Calculated properties

## Y2LuAlS6 (No. 146)
DFT (PBEsol) results
bulk modulus: 78 GPa

## Ba3Se2Te (No. 164)
DFT-LDA results
bulk modulus: 41 GPa

## CaZrPt2Sn (No. 119)
PET-OMat-S (machine-learned potential) results
bulk modulus: 101 GPa

## CrAu2Pd (No. 123)
hybrid DFT (HSE06) results
bulk modulus: 135 GPa

## Fr2PdH6 (Fm-3m)
optB86b-vdW results
bulk modulus: 14 GPa

## Sr2SnPbSi (No. 6)
DFT (PBEsol) results
bulk modulus: 37 GPa

## LiCu2VSe4 (No. 111)
HISS+SOC results
bulk modulus: 21 GPa

## Sr2PN (Cm)
DFT (PBEsol) results
bulk modulus: 35 GPa